Compound & Symmetry & Case & Method & Remark & Result \\
\hline
zinc-blende AlAs & F-43m & Cr on Al's site, net spin 3 μB at charge 0 and 4 μB at charge -1 & HISS & this method missed its lab check & acceptor level (0/−) above E$_{v}$ 0.94 eV; acceptor level (0/−) below E$_{c}$ 1.44 eV \\
c-silicon & - & Bi–N defect pair (Bi$_{\mathrm{Si}}$–N$_{\mathrm{i}}$), net spin moment: 0 μB for charge +2, 1 μB for charge +1 & HISS & this method missed its lab check & double donor level (2+/+) above E$_{v}$ 0.31 eV; double donor level (2+/+) below E$_{c}$ 1.11 eV \\
InAl3P4 & P-43m & Si on P's site, an ordered alloy & HSE06 & the host's gap may be too narrow; not checked against measurements & donor level (+/0) above E$_{v}$ 0.20 eV; donor level (+/0) below E$_{c}$ 2.20 eV; acceptor level (0/−) above E$_{v}$ 0.68 eV; acceptor level (0/−) below E$_{c}$ 1.72 eV \\
IGZO & P2/m & N–Si defect pair (N$_{\mathrm{O}}$–Si$_{\mathrm{Ga}}$), with an ordered cation distribution, O site with local environment 2 Ga + 2 Zn, mean neighbour distance 2.03 Å, net spin moment 0 μB when the charge is +2 and 1 μB when it is +1, in a metastable geometry when it is +2 & r2SCAN & one charge would lose its carrier to a band; this method missed its lab check & double donor level (2+/+) above E$_{v}$ -1.01 eV; double donor level (2+/+) below E$_{c}$ 2.80 eV \\
wurtzite AlN & P63mc & S on N's site next to a vacancy of Al, net spin 1 μB at charge -1 and 0 μB at charge -2 & HSE06 & - & double acceptor level (−/2−) above E$_{v}$ 2.47 eV; double acceptor level (−/2−) below E$_{c}$ 3.12 eV \\
hexagonal La2O3 & P-3m1 & N on O's site, net spin 1 μB at charge 0 and 0 μB at charge -1 & DD-r2SCAN & - & acceptor level (0/−) above E$_{v}$ 2.90 eV; acceptor level (0/−) below E$_{c}$ 3.13 eV \\
baddeleyite (zirconia) & - & Sc–vacancy defect pair (Sc$_{\mathrm{Zr}}$–V$_{\mathrm{O}}$), ground-state structure at each charge state q & HSE06 & its two charges lie on unlike sites or axes; not checked against measurements & donor level (+/0) above E$_{v}$ 4.03 eV; ∂(ε(+1/0) − E$_{VBM}$)/∂P -4 meV/GPa; pressure coefficient of the depth of the (+1/0) charge transition level below the conduction band edge 0 meV/GPa \\
beta-silicon nitride & - & Ge–Ge defect pair (Ge$_{\mathrm{Si}}$–Ge$_{\mathrm{Si}}$), net spin moment: 0 μB for charge 0, 1 μB for charge -1 & HSE06 & one charge is never the lowest (negative U); the pair isn't bound at some charges & acceptor level (0/−) above E$_{v}$ 5.53 eV; acceptor level (0/−) below E$_{c}$ 0.24 eV \\
zinc-blende ZnS & F-43m & P on Zn's site & HSE06 & a charge may not be stable; the host's gap may be too narrow & double acceptor level (−/2−) above E$_{v}$ 3.23 eV; double acceptor level (−/2−) below E$_{c}$ 0.15 eV \\
Zn$_{4}$SeS$_{3}$ & P-43m & P interstitial (P$_{\mathrm{i}}$), ordered alloy & HSE06 & a lower state may be missing; the host's gap may be too narrow; this method missed its lab check & transition level (3+/+) above E$_{v}$ 0.48 eV; transition level (3+/+) below E$_{c}$ 2.56 eV; donor level (+/0) above E$_{v}$ 1.17 eV; donor level (+/0) below E$_{c}$ 1.86 eV; acceptor level (0/−) above E$_{v}$ 2.07 eV; acceptor level (0/−) below E$_{c}$ 0.96 eV \\
wurtzite GaN & P63mc & Ca on Ga's site next to P on N's site, net spin 0 μB at charge +1 and 1 μB at charge 0, in a metastable form at charge +1 & DD-r2SCAN & it has rearranged away from the named sites & donor level (+/0) above E$_{v}$ 0.80 eV; donor level (+/0) below E$_{c}$ 2.89 eV \\
Si2CN4 & Aea2 & In on C's site & r2SCAN with HSE06 band edges & the carriers may be the host's own; a charge may not be stable; the host's gap may be too narrow; this method missed its lab check & double acceptor level (−/2−) above E$_{v}$ 4.39 eV; double acceptor level (−/2−) below E$_{c}$ 1.39 eV \\
zinc-blende SiGe & F-43m & vacancy of Ge next to interstitial H, an ordered alloy, net spin 1 μB at charge 0 and 0 μB at charge -1 & HISS & the same atoms are lower as another defect; the spin is unsure; this method missed its lab check & acceptor level (0/−) above E$_{v}$ 0.81 eV; acceptor level (0/−) below E$_{c}$ 0.55 eV \\
zinc-blende gallium arsenide & - & Bi at the Ga position (Bi$_{\mathrm{Ga}}$), net spin moment: 0 μB for charge +2, 1 μB for charge +1 & HSE06 & - & double donor level (2+/+) above E$_{v}$ 0.33 eV; double donor level (2+/+) below E$_{c}$ 1.02 eV \\
sapphire (alumina) & - & Ag interstitial (Ag$_{\mathrm{i}}$), net spin moment: 2 μB for charge +3, 1 μB for charge +2 & DD-r2SCAN & the same atoms are lower as another defect & triple donor level (3+/2+) above E$_{v}$ 1.96 eV; triple donor level (3+/2+) below E$_{c}$ 8.19 eV \\
AlGa$_{7}$As$_{8}$ & F-43m & Zr at the Ga position (Zr$_{\mathrm{Ga}}$), ordered alloy, 24g Wyckoff site, 4-fold As coordination, average bond length 2.46 Å & DD-RSH-CAM & spin-orbit coupling matters here, and is left out; less sure for a partly filled d or f shell; this method missed its lab check & donor level (+/0) above E$_{v}$ 1.14 eV; donor level (+/0) below E$_{c}$ 0.57 eV \\
an adatom of As on free-standing monolayer 2H-WS2 & - & - & rev-vdW-DF2 & such values missed their lab check & donor level (+/0) above E$_{v}$ 0.24 eV; donor level (+/0) below E$_{c}$ 1.63 eV; absolute (+1/0) transition level (vacuum level = 0) -5.69 eV; acceptor level (0/−) above E$_{v}$ 1.64 eV; acceptor level (0/−) below E$_{c}$ 0.22 eV; absolute (0/-1) transition level (vacuum level = 0) -4.29 eV \\
Zn$_{3}$MgSe$_{4}$ & P-43m & C at the Se position (C$_{\mathrm{Se}}$), ordered alloy & HSE06 & a charge may not be stable; the host's gap may be too narrow & transition level (3+/+) above E$_{v}$ 0.24 eV; transition level (3+/+) below E$_{c}$ 2.40 eV; donor level (+/0) above E$_{v}$ 0.66 eV; donor level (+/0) below E$_{c}$ 1.98 eV; acceptor level (0/−) above E$_{v}$ 0.69 eV; acceptor level (0/−) below E$_{c}$ 1.95 eV \\
HZO & P-1 & In at the Hf position (In$_{\mathrm{Hf}}$), ordered alloy & HSE06 & a charge may not be stable; the host's gap may be too narrow; not checked against measurements & transition level (+/−) above E$_{v}$ 0.89 eV \\
oxygen interstitial (O_i) in amorphous In-Ga oxide with In:Ga = 1:5 & - & where, in charge state 0, a peroxide bond joins an O lying 1.97 and 2.01 Å from two Ga atoms to an O lying 1.95 Å from Ga and 2.23 Å from In & HSE06 (relaxed in HSE06) & a learned potential made the glass; not checked against measurements, and a related check on crystals missed; one site in one model & double acceptor level (−/2−) above E$_{v}$ 1.43 eV \\
Al$_{7}$GaN$_{8}$ & Cm & Au at the Ga position (Au$_{\mathrm{Ga}}$), ordered alloy & DD-RSH-CAM & spin-orbit coupling matters here, and is left out; less sure for a partly filled d or f shell & donor level (+/0) above E$_{v}$ 1.74 eV; donor level (+/0) below E$_{c}$ 4.24 eV; acceptor level (0/−) above E$_{v}$ 2.56 eV; acceptor level (0/−) below E$_{c}$ 3.43 eV; double acceptor level (−/2−) above E$_{v}$ 3.13 eV; double acceptor level (−/2−) below E$_{c}$ 2.85 eV \\
anatase (titanium dioxide) & - & N at the O position (N$_{\mathrm{O}}$), total magnetic moment 1 μB for q = +6 and 0 μB for q = +5, metastable configuration at q = +5 & HSE06 & it has rearranged away from the named sites; one charge is never the lowest (negative U); an unsure charge correction & transition level (6+/5+) above E$_{v}$ 1.74 eV; transition level (6+/5+) below E$_{c}$ 1.93 eV \\
bixbyite indium oxide & Ia-3 & Hf–O defect pair (Hf$_{\mathrm{In}}$–O$_{\mathrm{i}}$), ground-state structure at each charge state q & DD-r2SCAN & not checked against measurements & transition level (+/−) above E$_{v}$ 2.48 eV; ∂(ε(+1/-1) − E$_{VBM}$)/∂P 0 meV/GPa; pressure coefficient of the depth of the (+1/-1) charge transition level below the conduction band edge 36 meV/GPa \\
HfSiO4 & I41/amd & N on O's site next to Ti on Hf's site, in its lowest form at each charge & HSE06 & its two charges lie on unlike sites or axes; not checked against measurements & donor level (+/0) above E$_{v}$ 1.86 eV; ∂(ε(+1/0) − E$_{VBM}$)/∂P -9 meV/GPa; pressure coefficient of the depth of the (+1/0) charge transition level below the conduction band edge 33 meV/GPa \\